Q: What does DFT (r2SCAN) give for the F_C-Sc_Si associate in 4H-SiC (No. 186) (4H polytype, charge 0, on the C site with 4 Si at 1.89 Å and the Si site with 4 C at 1.89 to 1.90 Å) (remark: such values missed their lab check)?
A: The initial-state C 1s core-level binding-energy shift relative to the perfect crystal, averaged over 2 atoms 2.5 Å from the defect center is -0.79 eV, the initial-state C 1s BE shift vs. pristine bulk (one atom, 2.9 Å from defect center) is -0.91 eV, the initial-state C 1s core-level binding-energy shift relative to the perfect crystal, averaged over 2 atoms 3.0 Å from the defect center is -0.02 eV, the initial-state C 1s core-level binding-energy shift relative to the perfect crystal, averaged over 2 atoms 3.1 Å from the defect center is 0.48 eV, the initial-state C 1s BE shift vs. pristine bulk (one atom, 3.7 Å from defect center) is 0.17 eV and the initial-state C 1s BE shift vs. pristine bulk (one atom, 3.9 Å from defect center) is 0.25 eV.